First-principles data

Crystal, System, Theory, Γ-point frequency of the lowest optical branch [cm-1]
solid Hf(C6H10NO2)2(OtBu)2 (C6H10NO2 has SMILES CC([O-])=CC(=O)N(C)C), "molecular crystal, space group C2/c, 2 formula units per primitive cell, hypothetical packing copied from the Ti analogue", rev-vdW-DF2, 20
solid Pt(C8H5F3NO)2 (C8H5F3NO has SMILES [O-]C(=Cc1ccccn1)C(F)(F)F), "molecular solid crystallizing in P-1, primitive cell containing 2 formula units", rev-vdW-DF2, 14